compound; system; theory; remark; energy cost of dividing into two surface-bound clusters with 3 and 3 atoms [eV]
Zn_6 cluster on TiN(111) with NH at 100% of the next-layer N sites; minimum-energy configuration found, non-reacted with the surface; RPBE; "the same calculation in r2SCAN+rVV10 missed its lab check; includes a change of depth between the clusters; an idealized termination"; 0.43